Simulation summary

We ran rev-vdW-DF2//r2SCAN+rVV10 on initially bare Ag(100), after adsorbing 18.1 Br per nm² (1.33 nm² cell) (remark: a rebuilt layer, which a real surface needn't reach; r2SCAN+rVV10 missed its lab check on level shifts) and found that its work function (WF) is 6.09 eV and its Δφ vs. the unmodified surface is 1.56 eV.
We ran DFT-r2SCAN on a free-standing (111) slab, 0.51 nm thick, of CoSi₂ (cobalt disilicide) in Fm3̄m (5 atomic planes thick, silicon outermost on each side, initially 1.53 Å from the silicon plane beneath) (remark: this method missed its lab check on elements' work functions) and found that its WF is 5.71 eV.
When the platinum (111) surface with adsorbed SiF (surface cell area 1.29 nm²) is calculated with rev-vdW-DF2 (remark: the surface itself rearranges), the WF at 7.0 per nm² is 6.29 eV and the mean atoms-in-molecules (Bader) net charge per adsorbate at 7.0 per square nanometre is 1.30 e.
We ran rev-vdW-DF2 on PF₃ on CoAl(110) with mixed Al/Co termination (surface cell area 0.91 nm²) and found that its WF at 4.4 per nm² is 5.53 eV, its mean atoms-in-molecules (Bader) net charge per adsorbate at 4.4 per square nanometre is -0.14 e, its WF at 5.5 per nm² is 5.52 eV and its mean atoms-in-molecules (Bader) net charge per adsorbate at 5.5 per square nanometre is -0.20 e.
We ran rev-vdW-DF2 on an adlayer of NH on Co(0001) (0.85 nm² cell) and found that its WF at 1.2 per nm² is 4.87 eV, its mean atoms-in-molecules (Bader) net charge per adsorbate at 1.2 per square nanometre is -0.68 e, its WF at 4.7 per nm² is 3.85 eV, its mean atoms-in-molecules (Bader) net charge per adsorbate at 4.7 per square nanometre is -0.70 e, its WF at 7.1 per nm² is 3.27 eV and its mean atoms-in-molecules (Bader) net charge per adsorbate at 7.1 per square nanometre is -0.67 e.
We ran DFT-r2SCAN on a free-standing (110) slab, 0.41 nm thick, of Ir (iridium) in Fm3̄m (3 monolayers) (remark: this method missed its lab check on elements' work functions) and found that its WF is 4.75 eV.
When a suspended 0.55 nm diameter [110]-oriented nanowire of Au (gold) in Fm3̄m (periodic cell containing 4 atoms) is calculated with DFT-r2SCAN (remark: this method missed its lab check on elements' work functions), the WF is 5.26 eV.
We ran r2SCAN+rVV10 on Cu(111) slab, initially bare, with F surface coverage of 1.5 atoms per square nanometre (0.66 nm² surface cell) (remark: this method missed its lab check on level shifts) and found that its work function (WF) is 5.15 eV and its Δφ vs. the unmodified surface is 0.20 eV.
We ran RPBE on rescaled r2SCAN geometries on a suspended 0.98 nm diameter [110]-oriented nanowire of IrAl in Pm3̄m (Al₁₂Ir₁₂ per period, 24 atoms in total) (remark: this method missed its lab check on elements' work functions) and found that its WF is 4.39 eV.
We ran rev-vdW-DF2 on the CH₃O* adlayer on C49-TiSi₂(021) (Si termination, a < c < b) (surface cell area 1.36 nm²) (remark: the surface itself rearranges; at best metastable in rev-vdW-DF2; may be far too high, as forms that rebuild the surface were set aside) and found that its WF at 11.1 per nm² is 2.61 eV, its mean atoms-in-molecules (Bader) net charge per adsorbate at 11.1 per square nanometre is -0.83 e, its WF at 13.3 per nm² is 2.36 eV and its mean atoms-in-molecules (Bader) net charge per adsorbate at 13.3 per square nanometre is -0.83 e.
When Ru(0001) slab, initially bare, with F surface coverage of 1.3 atoms per square nanometre (0.76 nm² surface cell) is calculated with r2SCAN+rVV10 (remark: this method missed its lab check on level shifts), the work function (WF) is 5.26 eV and the Δφ vs. the unmodified surface is 0.18 eV.
When one Ti atom on free-standing graphene with a single C vacancy, at 2% biaxial tension (where it lands, in a periodic sheet of 71 atoms) is calculated with r2SCAN+rVV10, the work function on the side with the atom is 3.76 eV.
We ran rev-vdW-DF2 on RuAl(100) slab with Al termination and an adsorbed layer of Al atoms (surface cell area 1.07 nm²) and found that its WF at 0.9 per nm² is 3.91 eV, its mean atoms-in-molecules (Bader) net charge per adsorbate at 0.9 per square nanometre is -0.22 e, its WF at 13.0 per nm² is 4.33 eV and its mean atoms-in-molecules (Bader) net charge per adsorbate at 13.0 per square nanometre is 0.00 e.
We ran rev-vdW-DF2 on a layer of adsorbed CO on the Al-terminated γ-TiAl(110) slab (surface cell area 1.37 nm²) and found that its WF at 5.8 per nm² is 5.31 eV, its mean atoms-in-molecules (Bader) net charge per adsorbate at 5.8 per square nanometre is -1.45 e, its WF at 7.3 per nm² is 5.73 eV, its mean atoms-in-molecules (Bader) net charge per adsorbate at 7.3 per square nanometre is -1.24 e, its WF at 8.8 per nm² is 5.72 eV and its mean atoms-in-molecules (Bader) net charge per adsorbate at 8.8 per square nanometre is -1.09 e.
When pseudomorphic Os on monolayer WS2 (2 monolayers) is calculated with r2SCAN+rVV10, the work function (WF) is 4.96 eV, the shortest interfacial bond length to substrate S is 2.32 angstrom, the q_Bader per atom (first layer) is 0.18 e, the unsigned Hirshfeld spin moment per atom in the outermost layer is 0.00 Bohr magnetons and the surface d-band center vs. EF, top layer is -1.58 eV.
We ran RPBE on rescaled r2SCAN geometries on a suspended 0.57 nm diameter [110]-oriented nanowire of TiN (titanium nitride) in Fm3̄m (Ti₄N₄ per period, 8 atoms in total) (remark: this method missed its lab check on elements' work functions; counted from a Fermi level inside its gap) and found that its WF is 3.63 eV.
We ran rev-vdW-DF2 on an adsorbed layer of PF₃ on Si-terminated Mo₅Si₃(110) (surface cell area 1.01 nm²) and found that its WF at 4.0 per nm² is 5.47 eV and its mean atoms-in-molecules (Bader) net charge per adsorbate at 4.0 per square nanometre is -0.23 e.
When pseudomorphic Re/c-TaN(100) with a clean substrate surface (2 ML film) is calculated with r2SCAN+rVV10 (remark: includes a change of the substrate itself; a form with a torn or sheared substrate is lower; a soft, vacancy-free slab, unlike the real crystal; the slab's layers can slide, which moves energies by 0.2 eV), the work function (WF) is 4.69 eV, the shortest interfacial bond length to substrate N is 2.15 angstrom, the q_Bader per atom (first layer) is -0.05 e, the unsigned Hirshfeld spin moment per atom in the outermost layer is 0.00 Bohr magnetons and the surface d-band center vs. EF, top layer is -0.90 eV.
We ran PBEsol on rescaled r2SCAN geometries on a suspended 0.63 nm diameter [001]-oriented nanowire of MoSi₂ (molybdenum disilicide) in I4/mmm (Mo₆Si₁₂ per period, 18 atoms in total) (remark: this method missed its lab check on elements' work functions) and found that its WF is 4.47 eV.
We ran rev-vdW-DF2 on the molybdenum (110) surface with adsorbed NO (surface cell area 1.12 nm²) and found that its WF at 14.3 per nm² is 6.90 eV, its mean atoms-in-molecules (Bader) net charge per adsorbate at 14.3 per square nanometre is -0.55 e, its WF at 17.8 per nm² is 6.86 eV and its mean atoms-in-molecules (Bader) net charge per adsorbate at 17.8 per square nanometre is -0.52 e.
When one Au adatom on unsupported monolayer graphene bearing a divacancy in the 555-777 configuration (initial adsorption site, periodic layer of 70 atoms per supercell) is calculated with r2SCAN+rVV10, the work function on the side with the atom is 4.67 eV.
We ran r2SCAN+rVV10 on pseudomorphic Mo/c-TaN(100) with a clean substrate surface (coverage of 1 monolayer) (remark: depends on the slab's thickness, as the crystal is unstable; a soft, vacancy-free slab, unlike the real crystal; the slab's layers can slide, which moves energies by 0.2 eV) and found that its work function (WF) is 4.12 eV, its shortest interfacial bond length to substrate N is 2.07 angstrom, its q_Bader per atom (first layer) is 0.10 e, its unsigned Hirshfeld spin moment per atom in the outermost layer is 0.73 Bohr magnetons and its surface d-band center vs. EF, top layer is -0.03 eV.
We ran r2SCAN+rVV10 on Ti grown pseudomorphically on Pt(110) (3 ML film) (remark: the program warned about an electronic state; the slab's magnetism may be an artefact) and found that its work function (WF) is 3.43 eV, its shortest interfacial bond length to substrate Pt is 2.64 angstrom, its q_Bader per atom (first layer) is 1.19 e, its unsigned Hirshfeld spin moment per atom in the outermost layer is 0.10 Bohr magnetons and its surface d-band center vs. EF, top layer is 1.23 eV.
When an adlayer of NH on Si-terminated TaSi2(10-12) (1.53 nm² cell) is calculated with rev-vdW-DF2 (remark: the surface itself rearranges), the WF at 2.0 per nm² is 4.39 eV, the mean atoms-in-molecules (Bader) net charge per adsorbate at 2.0 per square nanometre is -1.28 e, the WF at 3.9 per nm² is 3.84 eV, the mean atoms-in-molecules (Bader) net charge per adsorbate at 3.9 per square nanometre is -1.31 e, the WF at 5.9 per nm² is 3.63 eV and the mean atoms-in-molecules (Bader) net charge per adsorbate at 5.9 per square nanometre is -1.40 e.
When one Rh atom on free-standing monolayer 1H-TaS2 with one Ta vacancy (where it lands, in a periodic sheet of 47 atoms) is calculated with rev-vdW-DF2, the work function on the side with the atom is 5.85 eV.
When an adsorbed layer of CHC on Si-terminated Mo₃Si(110) (surface cell area 1.35 nm²) is calculated with rev-vdW-DF2 (remark: the surface itself rearranges), the WF at 7.4 per nm² is 4.14 eV, the mean atoms-in-molecules (Bader) net charge per adsorbate at 7.4 per square nanometre is -1.97 e, the WF at 8.1 per nm² is 4.04 eV, the mean atoms-in-molecules (Bader) net charge per adsorbate at 8.1 per square nanometre is -1.88 e, the WF at 8.9 per nm² is 3.87 eV and the mean atoms-in-molecules (Bader) net charge per adsorbate at 8.9 per square nanometre is -1.77 e.
When Ni adatom on free-standing N-doped monovacancy graphene, with the 3 atoms around the C vacancy replaced by N (initial adsorption site, periodic layer of 71 atoms per supercell) is calculated with r2SCAN+rVV10, the work function on the side with the atom is 3.35 eV.
When pseudomorphic Ni on Ir(111) (3 monolayers) is calculated with r2SCAN+rVV10, the work function (WF) is 4.39 eV, the shortest interfacial bond length to substrate Ir is 2.58 angstrom, the q_Bader per atom (first layer) is 0.12 e, the unsigned Hirshfeld spin moment per atom in the outermost layer is 0.89 Bohr magnetons and the surface d-band center vs. EF, top layer is -1.61 eV.
We ran r2SCAN+rVV10 on Fe grown pseudomorphically on Nb(110) (2 ML film) and found that its work function (WF) is 3.96 eV, its shortest interfacial bond length to substrate Nb is 2.63 angstrom, its q_Bader per atom (first layer) is -0.25 e, its unsigned Hirshfeld spin moment per atom in the outermost layer is 3.15 Bohr magnetons and its surface d-band center vs. EF, top layer is -1.22 eV.
When a suspended 0.42 nm diameter [001]-oriented nanowire of IrSi (iridium monosilicide) in Pnma (Ir₃Si₃ per period, 6 atoms in total) is calculated with RPBE on rescaled r2SCAN geometries (remark: this method missed its lab check on elements' work functions; partly reconstructed from the ideal cut; counted from a Fermi level inside its gap), the WF is 4.69 eV.
When a free-standing (0001) slab, 0.22 nm thick, of NbSi₂ (niobium disilicide) in P6₂22 (1 ML thick) is calculated with PBEsol on rescaled r2SCAN geometries (remark: this method missed its lab check on elements' work functions), the WF is 4.71 eV.
When a free-standing (010) slab, 0.67 nm thick, of NiSi (nickel monosilicide) in Pnma (4 atomic layers thick, top surface covered by an ordered oxygen overlayer at 3.5 atoms nm⁻²) is calculated with RPBE on rescaled r2SCAN geometries (remark: this method missed its lab check on elements' work functions), the WF (avg. of top and bottom faces) is 4.70 eV.